Simulation summary

At the HSE06 hybrid DFT level, BaLaCu2O4 [Pmma] shows a net magnetic moment μ of 0.0 Bohr magnetons per atom.

According to r2SCAN meta-GGA, Co₁₂Rh₃Pt [Im3̄m] has a net magnetic moment μ of 1.7 Bohr magnetons per atom.

According to r²SCAN+rVV10, LaGeP₂ [P2₁/m] has a net magnetic moment μ of 0.0 Bohr magnetons per atom.

At the r2SCAN meta-GGA level, AlMoSiO5 [Pmc21] shows a net magnetic moment μ of 0.0 Bohr magnetons per atom.

According to r2SCAN meta-GGA, In2NbO3 [P21] has a net magnetic moment μ of 0.0 Bohr magnetons per atom.

According to r²SCAN+rVV10, MgAlPO [Pnma] has a net magnetic moment μ of 0.0 Bohr magnetons per atom.

According to r2SCAN meta-GGA, FeNi₇ [Fm3̄m] has a net magnetic moment μ of 1.0 Bohr magnetons per atom.

At the r2SCAN meta-GGA level, Ca₁₀(PO₄)₆S [P3̄] shows a net magnetic moment μ of 0.0 Bohr magnetons per atom.

According to r2SCAN meta-GGA, YbNbSiO5 [P-1] (remark: the magnetic order is undecided) has a net magnetic moment μ of 0.0 Bohr magnetons per atom.

According to r2SCAN meta-GGA, Y₂Ge₃N₄ [I4/mmm] has a net magnetic moment μ of 0.0 Bohr magnetons per atom.

At the r2SCAN meta-GGA level, BaGe2O4 [P21/c] shows a net magnetic moment μ of 0.0 Bohr magnetons per atom.

At the r²SCAN+rVV10 level, ScNbF₇ [Imma] shows a net magnetic moment μ of 0.0 Bohr magnetons per atom.

According to r2SCAN meta-GGA, CoIn [P6/mmm] has a net magnetic moment μ of 0.8 Bohr magnetons per atom.

According to r²SCAN+rVV10, ScSnSbS₅ [P6₃mc] has a net magnetic moment μ of 0.0 Bohr magnetons per atom.

At the r2SCAN meta-GGA level, Pd₈InBi₂ [Immm] shows a net magnetic moment μ of 0.0 Bohr magnetons per atom.

According to r2SCAN meta-GGA, TiTa₂Nb₂S₈ [P6̄m2] has a net magnetic moment μ of 0.0 Bohr magnetons per atom.

At the r2SCAN meta-GGA level, SrCaNd₂Co₄ [P3m1] (remark: 4f moments left out) shows a net magnetic moment μ of 0.0 Bohr magnetons per atom.

At the r2SCAN meta-GGA level, UNb₃ [P4/nmm] shows a net magnetic moment μ of 0.0 Bohr magnetons per atom.

According to r²SCAN+rVV10, GeTeSe₄ [Cmcm] has a net magnetic moment μ of 0.0 Bohr magnetons per atom.

At the r²SCAN+rVV10 level, MoP₂S₂ [P3̄m1] shows a net magnetic moment μ of 0.0 Bohr magnetons per atom.

According to r2SCAN meta-GGA, cubic Laves phase LaRu₂ (remark: the magnetic order is undecided) has a net magnetic moment μ of 0.1 Bohr magnetons per atom.

At the r²SCAN+U level, CuNi₂CrO₆ [P1̄] shows a net magnetic moment μ of 0.0 Bohr magnetons per atom.

According to r2SCAN meta-GGA, Sr5As2S2 [Cmcm] has a net magnetic moment μ of 0.0 Bohr magnetons per atom.

According to r²SCAN+rVV10, Au₄PCl [C2/m] has a net magnetic moment μ of 0.0 Bohr magnetons per atom.